Calculated properties

We ran B3LYP on CaBeGe2As4 [I-4] and found that its calculated minimum direct energy gap is 1.18 eV, its calculated E_gap with SO coupling is 1.08 eV, its mass density is 4.08 g/cm^3 and its energy above the lowest-energy combination of other phases is 203 meV/atom.